Calculated properties

According to PBEsol, IrNi5 [C2/m] has a shortest distance between two atoms of 2.470 Å. At the PBEsol level, substitutional Ge on the Al site (Ge_{Al}) (next to 6 Ag and 4 Al) in YAg7Al5 [C2] (1 in every 10 substituted) shows a density of states within about 0.4 eV of the Fermi level of 0.303 states/eV per atom. At the BEEF-vdW level, substitutional Pd on the Ag site (Pd_{Ag}) in Au5Ag [Cmmm] (1 in every 6 substituted) (remark: doubtful: it includes the strain energy of another functional's geometry) shows a substitution energy of -0.2 eV. According to r2SCAN+SOC, substitutional Se on the Te site (Se_{Te}) in SrAg2Te2 [I4/mmm] (1 in every 18 substituted) has a substitution energy of -0.3 eV. According to EAM (force field), Ni6Fe4CoPt [P1] has a bulk modulus of 166 GPa. According to HSE12s, substitutional Sb on the Te site (Sb_{Te}) (site 4 of 5) in ordered HfPtSe1.5Te2.5 [Cm] (doped with 10% antimony) has a density of states within about 0.4 eV of the Fermi level of 0.153 states/eV per atom. At the r2SCAN+SOC level, the PdAu4In(100) surface [C2/m] (4.3 Å thick) (remark: doubtful) shows a density of states within about 0.2 eV of the Fermi level of 0.335 states/eV per atom. According to AM05, Ni4Pt4Cu [I4/mmm] (remark: doubtful: it includes the strain energy of another functional's geometry) has an energy of mixing from Ni8Cu and Pt8Cu in the I4/mmm structure of -11.58 meV/atom. According to MS-B86bl, the neutral Y self-interstitial (Y_{i}) in Y3Zn11 [C2/m] (supercell size: 28 atoms, chemical potential limit: Y-rich) (remark: doubtful: it includes the strain energy of another functional's geometry) has a formation energy of 2.4 eV. According to HSE06, SrMnF6 [R-3m] has a lattice constant a of 7.176 Å, a lattice constant c of 6.816 Å, a density of 4.204 g/cm³, a mean distance to the nearest neighbour of 1.913 Å and a shortest distance between two atoms of 1.798 Å. In experiments on it, a = 7.02, c = 6.78 Å (BaGeF6 type, powder, X-ray diffraction) and the density is 4.43 g/cm³ (BaGeF6 type, powder, X-ray density). According to PBEsol, the CrPdP(10-10) surface [P-62m] (21.9 Å thick) has a mean distance to the nearest neighbour of 2.393 Å, a distance between the film's outermost nuclei of 20.35 Å and a shortest distance between two atoms of 2.318 Å. At the LDA level, substitutional Cd on the Ag site (Cd_{Ag}) (14-fold site) in Ca2ScAg3 [P4/mmm] (1 in every 12 substituted) shows a density of states within about 0.4 eV of the Fermi level of 0.763 states/eV per atom.